Calculated properties

Bi1 Pt1 Te1 [Pmn2_1, no. 31], +0.8% uniaxial strain along [001] / r2SCAN / volume: 26 Å³/atom
Al3 In2 La3 Mg1 Y3 [Imm2, no. 44] / PBEsol / volume: 26 Å³/atom
Al6P4AsSb [P3m1] / PET-OMAD-S (machine-learned potential) / volume: 22 Å³/atom
V1 W3 [Fm-3m, no. 225] / HISS / volume: 15 Å³/atom